First-principles data

Crystal & Case & Method & Remark & Initial-state Zn 1s core-level binding energy shift relative to the Zn average in the defect-free film [eV] & Zn 1s binding energy shift in the initial-state approximation, relative to the same atom without the defect [eV] \\
\hline
amorphous In-Ga-Zn-O (In:Ga:Zn = 1:1:2) & Zn atom (bonded to 4 O; 3.31 Å from the defect) at an O vacancy (charge 0; the missing O was bonded to 1 In and 2 Zn; nearest metals Zn at 1.6 Å, Zn at 1.6 Å, In at 2.1 Å, Zn at 2.8 Å and In at 3.0 Å) & r2SCAN meta-GGA & not checked against measurements; a learned potential made the glass; with the core hole its sign may differ & -0.11 & 0.06 \\